Computed values

rev-vdW-DF2 predicts that SiMe2(NMe2)2 adsorbed on bare θ-TaN(0001), ending in Ta (coverage 1.12 per nm², intact) (remark: the surface is metastable, as it has a lower form; at best metastable, as a reacted form is lower in r2SCAN+rVV10) has a shortest N_ads–Ta_surf bond distance of 2.26 Å.